First-principles data

Compound; Space group; Method; Result
Y2ZnS; Cmcm, orthorhombic; r2SCAN; "Y 4d partial density of states at the Fermi level per eV per Y atom 0.88; Zn 3d partial density of states at the Fermi level per eV per Zn atom 0.020; S 3p partial density of states at the Fermi level per eV per S atom 0.051"
K2NaNbSe4; I-42m, tetragonal; r²SCAN+rVV10; average electron effective mass 1.00 m₀
β-CaP2O6; -; r2SCAN; "elastic tensor component C44 37.5 GPa; elastic tensor component C55 31.5 GPa; elastic tensor component C66 29.2 GPa; elastic tensor component C15 1.4 GPa; elastic tensor component C25 -2.8 GPa; elastic tensor component C35 0.1 GPa"
O3-NaScO2; -; r²SCAN shifted to the HSE06 gap; "photon energy at which the direct absorption coefficient reaches 1 μm⁻¹ 6.54 eV; computed energy difference ΔE (absorption onset minus band gap) 0.71 eV; photon energy at which the direct absorption coefficient reaches 10 μm⁻¹ 6.56 eV; α_dir(589 nm) 0.00 per μm; ideal solar cell efficiency for a 0.5 μm thick absorber with direct absorption only 0.0 %"